Simulation summary

We ran HISS+SOC on zinc gallium telluride (ZnGa2Te4) (space group #166) and found that its calculated VBM–CBM gap is 0.83 eV. In experiments on ZnGa2Te4 (defect chalcopyrite, I-4), the band gap is 1.35 eV (298 K, structure assignment uncertain).